Simulation summary

crystal, space group, case, theory, remark, result
Np₂Se₅, "P4₂/nmc, No. 137", "Sb-for-Se substitution (4-fold site), 10% Sb", GGA-PBEsol, -, density of states within about 0.4 eV of the Fermi level 1.900 states/eV per atom; spin polarisation near the Fermi level 80.23 %; net spin moment of the cell 12.19 μB; largest spin moment on one atom 3.228 μB
WMoRuIr, Pmmm, "neutral Ru-on-Mo antisite, 32-atom cell", GGA-PBEsol, -, density of states within about 0.4 eV of the Fermi level 0.766 states/eV per atom
Al₂Pt₃Sr, "P6/mmm, No. 191", -, MS-PBEl, -, density of states within about 0.4 eV of the Fermi level 0.310 states/eV per atom
YAsTe, "P4/nmm, No. 129", -, r2SCAN+SOC, -, density of states within about 0.4 eV of the Fermi level 0.308 states/eV per atom
Mo, Im-3m, -, MN15-L, -, density of states within about 0.4 eV of the Fermi level 0.640 states/eV per atom
V₅Ta₅Ge₆, "Amm2, No. 38", "Sn-for-Ge substitution (site 2 of 4), 1 in 12", LDA, -, density of states within about 0.4 eV of the Fermi level 0.714 states/eV per atom
TiPtSe3Te, P3m1, "Rh substituting for Pt, 1 in 4", LDA, -, density of states within about 0.4 eV of the Fermi level 0.512 states/eV per atom
Pt₄MgCa₂Ge₃, "C222, No. 21", -, vdW-DF3-opt1, "doubtful: the cells may differ in a second way, such as a distortion that only some of them made, so their differences needn't come from the stated change", density of states within about 0.4 eV of the Fermi level 0.508 states/eV per atom
In₇Pd₃, "Im3̄m, No. 229", -, HSE06, -, density of states within about 0.4 eV of the Fermi level 0.205 states/eV per atom
Pd₆CrV, "P4/mmm, No. 123", -, HSEsol, -, density of states within about 0.4 eV of the Fermi level 0.530 states/eV per atom; spin polarisation near the Fermi level 23.15 %; largest spin moment on one atom 3.577 μB
V₂Zr₃C₅, "C2/m, No. 12", "neutral vacancy on the Zr sublattice (site 2 of 2), 30-atom cell", GGA-PBEsol, -, density of states within about 0.4 eV of the Fermi level 0.321 states/eV per atom
Ga₂In₆Sr, "P4/mmm, No. 123", "Al-for-Ga substitution, 1 in 8", HSE06, -, density of states within about 0.4 eV of the Fermi level 0.387 states/eV per atom
Al₂Cu₂Ca, "I4/mmm, No. 139", "Ga-for-Al substitution, 1 in 10", GGA-PBEsol, -, density of states within about 0.4 eV of the Fermi level 0.489 states/eV per atom
Cu₂Ge, "P4/nmm, No. 129", "neutral Cu on the Ge site, 24-atom cell", GGA-PBEsol, -, density of states within about 0.4 eV of the Fermi level 0.347 states/eV per atom
TaSn₂VSe₈, "P2/m, No. 10", -, v2-sregTM, -, density of states within about 0.4 eV of the Fermi level 0.432 states/eV per atom; spin polarisation near the Fermi level 37.64 %; largest spin moment on one atom 1.302 μB
Au8Ga3Sn2, C2/m, -, r²SCAN, -, density of states within about 0.4 eV of the Fermi level 0.297 states/eV per atom